{"formula": "the aqueous cleavage of the Zn-O bond of Zn(OH)(H2O)2-OSn(OH)3 (a cluster model of an oxide of In, Ga, Zn or Sn, such as IGZO or ITO) by HF", "case": "3 further explicit waters, etchant at 1 mol/L, a path on which the metal first binds the new group", "xc": "LC-ωPBE-D3(BJ)/SMD//B3LYP-D4", "remark": "this method missed its lab check; the change with temperature is unreliable; the metal has fewer neighbors than in many solids, so may react far more easily than its film; the metal may hold too few waters; ωB97M-V's barriers on metals are below measured ones; forms with a further bridge, which can be much lower, were left out", "log10 of the Eyring rate constant per bond (s⁻¹) at 80 °C and 1 M etchant": 6.6}
{"formula": "wet-etch step in which HCl in water breaks the In-N bond of the InN cluster model In(OH)2(H2O)-NHIn(OH)2(H2O)", "case": "3 extra explicit H2O, [preassociated etchant] = 1 M, via initial coordination of the entering group to the metal", "xc": "ωB97M-V/C-PCM//B3LYP-D4", "remark": "this method missed its lab check; the change with temperature is unreliable; the metal has fewer neighbors than in many solids, so may react far more easily than its film; the metal may hold too few waters; ωB97M-V's barriers on metals are below measured ones; forms with a further bridge, which can be much lower, were left out", "common logarithm of the transition-state theory (TST) rate per bond per second with 1 molar pre-associated etchant at 80 °C": 3.4}
{"formula": "GeH3-H Ge-H oxidation by H2O2 with HF, aqueous", "case": "microsolvated by 3 additional waters, 1 M etchant with its components preassociated, oxidation in a single step", "xc": "PBE0-D3(BJ)/SMD//B3LYP-D4", "remark": "this method missed its lab check; the change with temperature is unreliable; B3LYP-D4 and ωB97M-V disagree, so the saddle may be misplaced; ωB97M-V's barriers for Ge and SiGe are far above those from measured etch rates", "common logarithm of the transition-state theory (TST) rate per bond per second with 1 molar pre-associated etchant at 80 °C": -6.3}
{"formula": "wet-etch step in which H3PO4 in water breaks the Si-O bond of the SiO2 cluster model Si(OH)3-OSi(OH)3", "case": "2 additional explicit water molecules, 1 M etchant, associative mechanism", "xc": "ωB97M-V/C-PCM//B3LYP-D4", "remark": "this method missed its lab check; the change with temperature is unreliable", "log10 of the Eyring rate constant per bond (s⁻¹) at 80 °C and 1 M etchant": 1.8, "log10 of the Eyring rate constant per bond (s⁻¹) at 160 °C and 1 M etchant": 2.0}
{"formula": "the aqueous cleavage of the Zn-Te bond of Zn(OH)(H2O)2-TeH (a cluster model of ZnTe) by HBr", "case": "3 further explicit waters, etchant at 1 mol/L, its parts already together, a path on which the metal first binds the new group", "xc": "LC-ωPBE-D3(BJ)/SMD//B3LYP-D4", "remark": "this method missed its lab check; the change with temperature is unreliable; the metal has fewer neighbors than in many solids, so may react far more easily than its film; the metal may hold too few waters; ωB97M-V's barriers on metals are below measured ones", "common logarithm of the transition-state theory (TST) rate per bond per second with 1 molar pre-associated etchant at 80 °C": 5.5}
{"formula": "the aqueous cleavage of the Si-N bond of SiF3-NHSiH3 (a cluster model of silicon nitride) by HF2⁻", "case": "6 further explicit waters, etchant at 1 mol/L, associative path", "xc": "LC-ωPBE-D3(BJ)/SMD//B3LYP-D4", "remark": "this method missed its lab check; the change with temperature is unreliable; rough, as its top isn't a saddle; ωB97M-V's Si-N barriers are far below those from measured etch rates", "log10 of the Eyring rate constant per bond (s⁻¹) at 80 °C and 1 M etchant": 7.2}
{"formula": "reaction in which peracetic acid oxidizes the Ge–Si bond of the SiGe model cluster GeH2F–SiH3 in water", "case": "3 additional explicit water molecules, 1 M etchant, stepwise oxidation", "xc": "LC-ωPBE-D3(BJ)/SMD//B3LYP-D4", "remark": "this method missed its lab check; the change with temperature is unreliable; ωB97M-V's barriers for Ge and SiGe are far above those from measured etch rates", "log10 of the Eyring rate constant per bond (s⁻¹) at 80 °C and 1 M etchant": -5.2}
{"formula": "F⁻-induced Si–H bond scission in the SiGeSn model cluster Si(SiH3)(SnH3)(OH)–H in water", "case": "3 additional explicit water molecules, 1 M etchant, associative mechanism", "xc": "ωB97M-V/C-PCM//B3LYP-D4", "remark": "this method missed its lab check; the change with temperature is unreliable", "log10 of the Eyring rate constant per bond (s⁻¹) at 80 °C and 1 M etchant": -0.6}